second intermediate in the aqueous cleavage of the Si-O bond of SiF3-OHf(OH)3 (a cluster model of a silicate of Hf) by OH⁻, 3 further explicit waters, etchant at 1 mol/L, associative path; at this point: adduct
functional: ωB97M-V/SMD//B3LYP-D4
Si-O Wiberg bond order (bond to the leaving group): 0.65
IAO net charge q(Si) of the central atom: 2.00 e
intrinsic atomic orbital (IAO) charge of the departing oxygen: -0.85 e

the intermediate in the aqueous cleavage of the Si-O bond of Si(OH)-O at a bridgehead of the cage Si(OSiH2O)3SiH (a cluster model of SiO2) by water (helped by H3PO4), 3 further explicit waters, etchant at 1 mol/L, associative path; at this point: adduct
functional: ωB97M-V/SMD//B3LYP-D4
Si-O Wiberg bond order (bond to the leaving group): 0.49
IAO net charge q(Si) of the central atom: 1.86 e
intrinsic atomic orbital (IAO) charge of the departing oxygen: -0.98 e

first intermediate in the aqueous cleavage of the Si-O bond of Si(OH)F2-OSi(OH)3 (a cluster model of SiO2) by HO2⁻ (keeping its O-O bond), 3 further explicit waters, etchant at 1 mol/L, associative path; at this point: adduct
functional: ωB97M-V/SMD//B3LYP-D4
Si-O Wiberg bond order (bond to the leaving group): 0.66
IAO net charge q(Si) of the central atom: 1.96 e
intrinsic atomic orbital (IAO) charge of the departing oxygen: -1.03 e

aqueous NH3 + Si(OSiH3)3-OH (SiO2 cluster model), fourth transition state of Si-O bond cleavage, 3 further explicit waters, etchant at 1 mol/L, associative path; at this point: Si-O breaks
functional: ωB97M-V/SMD//B3LYP-D4
Si-O Wiberg bond order (bond to the leaving group): 0.24

aqueous acid-hydrolysis intermediate for Si-O bond cleavage in the SiGe cluster model SiH2(GeH3)-OH with H3O⁺, 3 further explicit waters, etchant at 1 mol/L, associative path; at this point: adduct
functional: ωB97M-V/SMD//B3LYP-D4
Si-O Wiberg bond order (bond to the leaving group): 0.52
IAO net charge q(Si) of the central atom: 0.84 e
intrinsic atomic orbital (IAO) charge of the departing oxygen: -0.73 e